At the r²SCANh level, α-Bi2O3 (P21/c) (on the r2SCAN structure) shows a calculated bandgap of 3.4 eV. In experiments on it, the band gap is 2.8 eV (approximate).
According to PBE0, CdP4 (P21/c) has a calculated bandgap of 1.6 eV. In experiments on it, the optical gap is 1.0 eV (monoclinic, polycrystal, 300 K, optical absorption edge).
At the CAM-B3LYP level, K₂AgVS₄ (Fddd, orthorhombic) (r2SCAN+rVV10 optimized structure) shows a calculated bandgap of 5.1 eV.
At the DFT-HSE06 level, 2H-WSe2 (P63/mmc) shows a calculated bandgap of 2.0 eV. In the lab, it shows a band gap of 1.2 eV (indirect).